amorphous Ga-Zn oxide (Ga:Zn = 2:1), Ga atom (neighbours O at 1.81, 1.82 and 2.00 Å; nearest metal Ga at 2.65 Å; 2.53 Å from the defect) with the most spin in its sphere at an O vacancy holding one H (charge 0; as H on metal; the missing O was bonded to 2 Ga and 2 Zn; nearest metals Zn at 1.7 Å, Ga at 2.1 Å, Zn at 2.4 Å, Ga at 2.5 Å and Ga at 3.5 Å) by HSE06 on r²SCAN geometries (remark: not checked against measurements; a learned potential made the glass; this method's Ga and In couplings were 30 to 70% too small in two measured radicals; the isotropic part lacks core polarization; this form is never the stable one in HSE06) -> isotropic hyperfine parameter for ⁶⁹Ga 1658 MHz, ⁶⁹Ga principal hyperfine coupling (smallest in magnitude) 1593 MHz, ⁶⁹Ga hyperfine tensor eigenvalue of second-largest magnitude 1599 MHz, ⁶⁹Ga hyperfine principal value (largest in magnitude) 1783 MHz
a-In–Ga–Zn–O with cation ratio In:Ga:Zn = 10:1:1, In atom (bonded to 6 O; 2.66 Å from the defect) at interstitial H (charge -1; as a hydroxyl; nearest metals In at 2.6 Å, Ga at 2.7 Å, In at 2.7 Å, In at 2.7 Å and In at 2.8 Å) by r2SCAN meta-GGA (remark: not checked against measurements; a learned potential made the glass; it may ionize in a larger cell; metals trap two of the electrons, and in HSE06 such forms are almost never as stable as charge +1; without the cell's charged background, about 0.2 eV higher per unit of positive charge; with the core hole its sign may differ) -> In 1s binding energy shift in the initial-state approximation, relative to the In mean in the pristine film 0.14 eV, initial-state In 1s core-level binding energy shift relative to the same atom in the defect-free structure -0.10 eV
(111)-oriented TiN with one NH on every N site of the next growth layer, surface Ti atom (bonded to 6 N; 1.1 Å below the surface's top heavy atom; one of 12 alike) by r²SCAN on r²SCAN+rVV10 geometries (remark: an idealized termination) -> initial-state Bader charge of Ti (no core hole) 1.96 e, Bader atomic charge q(Ti) in the core-hole final state, hole charge counted 1.59 e
monoclinic IGZO (#10), complex formed by a vacancy on the O sublattice and N on the O site, Ga and Zn ordered in rows, charge 0, spin 1/2, on the O site with 2 Ga and 2 Zn at a mean 1.99 Å and the O site with 2 Ga and 2 Zn at a mean 2.03 Å, about C1 symmetry, nucleus: In with 6 O at 2.16 to 2.24 Å, 4.85 Å from the atom with the most spin by PBEsol on HSE06 geometries (remark: this charge is never the stable one) -> ¹¹⁵In nuclear quadrupole coupling constant 181 MHz, integrated spin magnetization in the atom's Voronoi volume 0.003 electrons